Computed values

crystal, space group, theory, phonon cutoff frequency [cm⁻¹], mean phonon frequency [cm⁻¹], Debye temperature from the mean phonon frequency [K], largest gap in the vibrational density of states (VDOS) [cm⁻¹], zero-point energy [meV atom⁻¹], c_v at 298 K [J g⁻¹ K⁻¹]
copper tetracyanonickelate (CuNi(CN)4), Cmcm, r2SCAN+rVV10, 2267, 564, 1081, 1595, 104.8, 0.773